When an O dangling bond (backed by one Hf) with added H near the interface of amorphous HfO2 on monolayer WSe2 (1.3 Å deep in a-HfO2, measured from interface 1) is calculated with r²SCAN+rVV10 (remark: one site in one model; a lower structure may be missing; not checked against measurements), the binding energy (positive if bound) relative to interstitial H 5.3 Å into the amorphous HfO2 (Fermi level at the VBM of monolayer WSe2) is 2.34 eV, the binding energy (positive if bound) relative to interstitial H 5.3 Å into the amorphous HfO2 (Fermi level at mid-gap of monolayer WSe2) is 2.34 eV and the binding energy (positive if bound) relative to interstitial H 5.3 Å into the amorphous HfO2 (Fermi level at the CBM of monolayer WSe2) is 2.06 eV.